Simulation summary

Formula	Theory	Remark	Result
Br substitutional at the S site of freestanding single-layer 2H-MoS2	dielectric-dependent range-separated hybrid r2SCAN	a further charge may be stable	favored charge state with the Fermi energy at the gap centre 1 e; highest accessible stable charge state q 1 e; most negative thermodynamically stable charge -1 e
C adsorbed on free-standing single-layer 2H-WSe2	dielectric-dependent range-separated hybrid r2SCAN	-	favored charge state with the Fermi energy at the gap centre 0.00 e; highest accessible stable charge state q 2 e; most negative thermodynamically stable charge -1 e
N_S adjacent to V_S in the same S plane, free-standing 2H-WS2 single layer	r2SCAN+rVV10	-	favored charge state with the Fermi energy at the gap centre -1 e